Computed values

Pb2Zn2SSe3 (Pm)
functional: SevenNet-l3i5 (machine-learned potential)
remark: without LO-TO splitting
highest Γ-point phonon frequency: 268 cm^-1

Ni3NdC (Pm-3m)
functional: SevenNet-l3i5 (machine-learned potential)
remark: without LO-TO splitting
highest Γ-point phonon frequency: 453 cm^-1